Au1 Ir5 in Cmmm (+2% biaxial strain in the (100) plane, other dimensions held) was studied in CHGNet 0.3.0 (machine-learned potential), where its energy relative to the unstrained structure equals 22.91 meV per atom and its mean biaxial stress (tension positive) equals 11.16 GPa.

F5 Ga1 Zn1 in Immm (+1.5% uniaxial strain along [100]) was studied in PBEsol (remark: doubtful: two programs disagree under PBEsol), where its energy relative to the unstrained structure equals 1.838 meV per atom.

In3 S4 in Fd3̄m (-1% biaxial strain in the (001) plane) was studied in PBEsol (remark: doubtful), where its energy relative to the unstrained structure equals 0.669 meV per atom.

Within r2SCAN, Au8 In1 in I4/mmm (-2.25% uniaxial strain along [110], other dimensions held) is found to have an energy relative to the unstrained structure of 4.727 meV per atom and a σ (uniaxial, tension positive) of -3.860 GPa.

Within r2SCAN+D3(BJ), alpha-As (-1.2% biaxial strain in the (0001) plane) is found to have an energy relative to the unstrained structure of 2.707 meV per atom and a mean biaxial stress (tension positive) of -1.470 GPa.

Ca1 H6 Ir1 Na1 in P4/nmm (+1.6% biaxial strain in the (001) plane, other dimensions held) was studied in PBEsol, where its energy relative to the unstrained structure equals 1.570 meV per atom and its mean biaxial stress (tension positive) equals 1.551 GPa.

Within MACE-MPA-0 (machine-learned potential), Ca4RuO6 in R-3c (-2.4% uniaxial strain along [0001], other dimensions held) is found to have an energy relative to the unstrained structure of 6.057 meV per atom and a σ (uniaxial, tension positive) of -6.376 GPa.

O3 W1 in P4̄2₁m (+1.5% shear strain between [110] and [001]) was studied in PBEsol, where its energy relative to the unstrained structure equals 0.614 meV per atom and its shear stress τ equals 0.920 GPa.

Cu1 La3 Se7 Sn1 in P6₃ (+2% biaxial strain in the (0001) plane, other dimensions held) was studied in PBEsol, where its energy relative to the unstrained structure equals 7.576 meV per atom and its mean biaxial stress (tension positive) equals 2.345 GPa.

Ni1 Os1 Pt1 Rh1 in Pmmm (+2.4% biaxial strain in the (010) plane) was studied in MACE-MPA-0 (machine-learned potential), where its energy relative to the unstrained structure equals 17.54 meV per atom and its mean biaxial stress (tension positive) equals 7.940 GPa.

sanmartinite (ZnWO₄) (+1% biaxial strain in the (010) plane) was studied in r2SCAN, where its energy relative to the unstrained structure equals 1.774 meV per atom and its mean biaxial stress (tension positive) equals 2.652 GPa.

Fe3 Ta2 Zr1 in P4/mmm (+2.4% biaxial strain in the (001) plane, other dimensions held) was studied in PET-OMat-S (machine-learned potential), where its energy relative to the unstrained structure equals 21.56 meV per atom and its mean biaxial stress (tension positive) equals 9.313 GPa.